Calculated properties

At the DFT (r2SCAN) level, Ir₂CrTa [I4/mmm] shows a L* value of 79, an a* coordinate in CIELAB color space of 0.00, a color parameter b* of -1 and a C* value in CIELAB color space of 1.
According to DFT (r2SCAN), TiNiIrZn [F-43m] has a number of electrons in occupied 3d states per Zn atom of 9.9 and an occupied Zn 3d band centre relative to E_F of -7.43 eV.
According to DFT (r2SCAN), Hf₈C₂N₃ [C2/m] has an electronic density of states N(E_F) with SO coupling of 0.38 per eV per atom and a cohesion energy calculated with SO coupling of 7.19 eV/atom.
According to r2SCAN+U, Mn₂MgAg₂O₆ [R3̄] has a slope of E_g versus pressure of 1.4 meV/GPa, a calculated derivative of the band gap with respect to ln V of -0.17 eV, a calculated change in the smallest direct energy gap per unit volumetric strain of -0.30 eV, a volume dependence of the magnetic moment, ∂ln m/∂ln V of 0.38 and a bulk modulus of 121 GPa.